First-principles data

| Compound | Symmetry | Case | Method | Remark | Result |
|---|---|---|---|---|---|
| Ti2V2Si3Ge | Pm | -1.2% [100] uniaxial strain | DFT-PBE | - | average volume per atom 14.3 Å³ per atom |
| LiNiP2O7 | C2 | biaxial ε_∥ = +0.8%, (100) plane | DFT-PBEsol | - | electronic density of states near the Fermi level (within about 0.4 eV) 0.256 states/eV per atom; DOS spin polarization near E_F 48.55 %; largest local magnetic moment (spin contribution) 0.833 μB; E_strain 0.917 meV atom⁻¹; mean in-plane stress σ_∥ (positive = tensile) 1.717 GPa |
| GeSiO4 | I-4 | -1.2% biaxial strain in the (110) plane | DFT-PBEsol | doubtful | m_h* (harmonic average over directions) 4.218 mₑ |
| LiNbS3 | R3c | biaxial ε_∥ = +1%, (0001) plane | DFT-PBE | - | lattice parameter a 6.386 Å; unit-cell edge length c 16.88 Å; volumetric mass density 3.277 g/cm3; mean nearest-neighbour (NN) spacing 2.368 Å; shortest center-to-vertex distance in the S coordination polyhedron 2.318 Å; maximum distance from S to its first-shell neighbors 2.674 Å |